DFT results

When isolated Ta_ad on H:Si(100)-(2×1) (one Si–H bond per dimer atom) (any adsorbate–surface reaction included) is calculated with HSE06+D3(BJ)//r2SCAN+rVV10 (remark: the same calculation in r2SCAN+rVV10 missed its lab check; it reacts with the surface, and a lower structure may well be missing), the atomic binding energy to the surface, referenced to the atom in vacuum (positive if bound) is 4.88 eV.

When a single Ti adatom on bare TiN(111), ending in Ti (unreacted with the surface) is calculated with r2SCAN+rVV10 (remark: this method missed its lab check; the slab's magnetism may be an artefact), the atomic binding energy to the surface, referenced to the atom in vacuum (positive if bound) is 4.42 eV.